Computed values

r2SCAN predicts that a neutral O-site vacancy (V(O)) in CdO7PbRu2 (Imma, No. 74) (O-rich) has a formation energy of 1.45 eV. r2SCAN gives a neutral O-site vacancy (v(O)) in B2O6RuV (R-3, No. 148) (O-rich) a formation energy of 5.82 eV. r2SCAN gives a neutral Ba-site vacancy (V(Ba)) in clathrate-I Ba4Pt3Si20 (Ba-rich) a formation energy of 2.92 eV. PBEsol predicts that a neutral N-site vacancy (V(N)) in Hf2N3Rb (P-3m1, No. 164) (N-rich) has a formation energy of 3.51 eV. r2SCAN+rVV10 gives a neutral Te-site vacancy (V(Te)) in AsBiLi2Sr4Te2 (Pmmn, No. 59) (Te-rich) a formation energy of 4.54 eV. r2SCAN gives a neutral Cu-site vacancy (V(Cu)) in Cs20Cu8Li2MoNb8Te40Ti (C2, No. 5) (Cu-rich) a formation energy of 1.26 eV. r2SCAN predicts that a neutral N-site vacancy (V(N)) in Hf3N4 (Pnma, No. 62) (N-rich) has a formation energy of 3.14 eV. r2SCAN+rVV10 gives a neutral Ag-site vacancy (V(Ag)) in AgBi2CuNa4 (C2/m, No. 12) (Ag-rich) a formation energy of 0.85 eV. r2SCAN predicts that a neutral O-site vacancy (V(O)) in GaNbO6Sr2 (I4/m, No. 87) (O-rich) has a formation energy of 5.87 eV. r2SCAN+rVV10 gives a neutral O-site vacancy (V(O)) in Mn3O18Te3Y2 (R32, No. 155) (O-rich) a formation energy of 2.57 eV. r2SCAN gives a neutral Se vacancy in CuAsSe (Pbcn) (Se-rich) a formation energy of 1.90 eV. r2SCAN predicts that a neutral Si-site vacancy (V(Si)) in Lu8O27Si8 (P1, No. 1) (Si-rich) has a formation energy of 5.05 eV. r2SCAN gives a neutral O-site vacancy (V(O)) in O6Pb2TiZr (I4mm, No. 107) (O-rich) a formation energy of 5.19 eV. r2SCAN+rVV10 predicts that a neutral S-site vacancy (V(S)) in As2Ca2CdSZn (R3m, No. 160) (S-rich) has a formation energy of 5.32 eV. r2SCAN predicts that a neutral C vacancy in ZrTiC (F-43m) (C-rich) has a formation energy of 3.32 eV. r2SCAN gives a neutral Tl-site vacancy (V(Tl)) in LaMo2O8Tl (I-4, No. 82) (Tl-rich) a formation energy of 2.28 eV. r2SCAN predicts that a neutral Ga-site vacancy (V(Ga)) in AuGaSc2 (Fm-3m, No. 225) (Ga-rich) has a formation energy of 1.66 eV. r2SCAN gives a neutral Se vacancy in Ba4Bi2Se (I-42d) (Se-rich) a formation energy of 4.81 eV. r2SCAN predicts that a neutral O-site vacancy (V(O)) in B4BiIn3O12 (R-3c, No. 167) (O-rich) has a formation energy of 5.26 eV. r2SCAN gives a neutral Ge-site vacancy (V(Ge)) in CCr2Ge MAX phase (Ge-rich) a formation energy of 1.19 eV. r2SCAN+rVV10 predicts that a neutral Zn-site vacancy (V(Zn)) in Al16Li16S2Se37Zn8 (P1, No. 1) (Zn-rich) has a formation energy of 0.13 eV. r2SCAN gives a neutral Ag-site vacancy (V(Ag)) in Ag3Ge5P6 (I-43m, No. 217) (Ag-rich) a formation energy of 1.03 eV. r2SCAN gives a neutral Te vacancy in Li2Sr2Mg2SiTeSe2 (P-3m1) (Te-rich) a formation energy of 4.47 eV. r2SCAN predicts that a neutral O-site vacancy (v(O)) in O10TaV3 (P4, No. 75) (O-rich) has a formation energy of 1.97 eV.